First-principles data

Ga2Al2P3Sb [R3m] by HSE06 (remark: without LO-TO splitting) => maximum zone-center phonon frequency (no LO-TO splitting) 453 cm^-1